First-principles data

## hexagonal Gd2O3 [P-3m1], +1% biaxial strain in the (0001) plane
PET-OMat-S (machine-learned potential) results
energy relative to the unstrained cell: 2.317 meV/atom
mean in-plane stress, positive in tension: 2.515 GPa